Computed values

The point defect H_{S} in zinc-blende ZnS was studied in HSE, where its transition level ε(-1/+1) measured from the VBM equals 2.57 eV and its transition level ε(-1/+1) measured down from the CBM equals 0.80 eV.
The point defect V_{Ga} in luzonite-type In₀.₂₅Ga₀.₇₅As was studied in r²SCAN+rVV10 with HSE06 band edges, where its ZPL (e⁻ capture at q = -1) equals 0.52 eV, its Franck–Condon shift for electron capture at charge -1 equals 0.16 eV, its average phonon energy for electron capture in charge state -1 equals 19 meV, its lower limit on the Huang–Rhys factor for electron capture by a center of charge -1 equals 8.3, its classical ΔEb for nonradiative electron capture at charge -1 equals 0.20 eV and its vertical emission energy for radiative electron capture by the -1 state equals 0.36 eV.